r²SCAN predicts that tetragonal RbSc2F7 [P4/mmm] has a crystallographic density D_x of 2.96 g/cm^3, an energy above the convex hull of competing phases of 45 meV/atom and a cohesive energy E_c of 5.51 eV atom⁻¹.
r²SCAN predicts that rhombohedral Ba2AuAs [R-3m] has a mean atomic volume of 38.0 Å³ per atom.
GGA-PBE gives hexagonal Sc2H [P-6m2] a mean atomic volume of 17.1 Å³ per atom.
r²SCAN gives monoclinic strontium metaphosphate (SrP2O6) [Pc] an ε_elec from r2SCAN of 2.54.
r2SCAN+rVV10 predicts that trigonal ThSbSe2 [P-3m1] has a magnetic moment per atom of 0.00 μB/atom.
r2SCAN+U predicts that rhombohedral ZrVF6 [R-3] has a magnetic moment per atom of 0.00 μB/atom.
r²SCAN gives monoclinic LiScS2 [C2] a bulk elastic modulus of 65 GPa.
r2SCAN+U+rVV10 predicts that triclinic NaMn2O3(OH) [P-1] has a magnetic moment per atom of 0.00 μB/atom.